First-principles data

| compound | case | method | remark | Hf 4f7/2 relative binding energy (substrate line set to zero) [eV] |
|---|---|---|---|---|
| HfO₂(1̄11) (monoclinic, hydroxylated, 2.3 terminal OH + 2.3 bridging OH + 2.3 H₂O per nm²) | surface Hf atom (bonded to 6 O and H; 2.0 Å below the adsorbate-free surface's top heavy atom) beside the adsorbed product of the step O-H* + SiH3(NiPr2) → O-SiH3* + HNiPr2, surface concentration Γ = 0.76 nm⁻² | HSE06 ΔSCF on r2SCAN+rVV10 geometries | its lab check passed, but had no case like this; the product may have lower forms; less sure for a transition metal in a compound | 0.28 |